Within ωB97M-V/SMD//B3LYP-D4, the second intermediate in the aqueous cleavage of the Si-Si bond of Si(OH)3-Si(OH)3 (a cluster model of silicon) by HF (3 further explicit waters, etchant at 1 mol/L, associative path; at this point: with the bond broken and a new group on the center) is found to have a q_IAO(central Si) of 1.99 e, a leaving Si atom charge (IAO) of 0.94 e and a WBI of the newly formed Si–F bond of 0.61. Within ωB97M-V/SMD//B3LYP-D4, the second intermediate in the aqueous cleavage of the Si-Si bond of SiH(OSiH3)(SiH3)-SiH3 (a cluster model of silicon's native oxide) by water (helped by NH3) (3 further explicit waters, etchant at 1 mol/L, associative path; at this point: with the bond broken and a new group on the center) is found to have a q_IAO(central Si) of 1.18 e and a leaving Si atom charge (IAO) of -0.25 e. the third transition structure on the aqueous HF2⁻ pathway for Si-Si bond breaking in SiH2(SiH3)-SiH3 as a cluster model of silicon (2 further explicit waters, etchant at 1 mol/L, associative path; at this point: Si-O forms and 2 H transfers) was studied in ωB97M-V/SMD//B3LYP-D4, where its q_IAO(central Si) equals 0.89 e, its leaving Si atom charge (IAO) equals -0.16 e and its Si-O WBO (bond being formed) equals 0.15. the second intermediate of Si–Si bond scission in Si(OH)3–SiH(SiH3)2 (Si cluster model) by aqueous F⁻ (3 further explicit waters, etchant at 1 mol/L, associative path; at this point: with the bond broken and a new group on the center) was studied in ωB97M-V/SMD//B3LYP-D4, where its q_IAO(central Si) equals 1.99 e, its leaving Si atom charge (IAO) equals -0.44 e and its WBI of the newly formed Si–F bond equals 0.61. Within ωB97M-V/SMD//B3LYP-D4, the second intermediate in the aqueous cleavage of the Si-Si bond of Si(OH)3-Si(GeH3)3 (a cluster model of SiGe) by F⁻ (3 further explicit waters, etchant at 1 mol/L, associative path; at this point: with the bond broken and a new group on the center) is found to have a q_IAO(central Si) of 1.99 e, a leaving Si atom charge (IAO) of -0.37 e and a WBI of the newly formed Si–F bond of 0.61. the fourth intermediate in the aqueous cleavage of the Si-Si bond of SiH2(NH2)-SiH3 (a cluster model of silicon-rich nitride) by F⁻ (3 further explicit waters, etchant at 1 mol/L, associative path; at this point: with the bond broken and a new group on the center) was studied in ωB97M-V/SMD//B3LYP-D4, where its q_IAO(central Si) equals 1.39 e and its leaving Si atom charge (IAO) equals -0.31 e. Within ωB97M-V/SMD//B3LYP-D4, the third transition structure on the aqueous OH⁻ pathway for Si-Si bond breaking in Si(OH)3-Si(SiH3)3 as a cluster model of silicon (3 further explicit waters, etchant at 1 mol/L, associative path; at this point: H transfer) is found to have a q_IAO(central Si) of 1.90 e and a leaving Si atom charge (IAO) of -0.32 e. the second intermediate in the aqueous cleavage of the Si-Si bond of Si(SiH3)F2-SiH3 (a cluster model of silicon) by HF2⁻ (2 further explicit waters, etchant at 1 mol/L, associative path; at this point: with the bond broken and a new group on the center) was studied in ωB97M-V/SMD//B3LYP-D4, where its q_IAO(central Si) equals 1.65 e and its leaving Si atom charge (IAO) equals -0.24 e.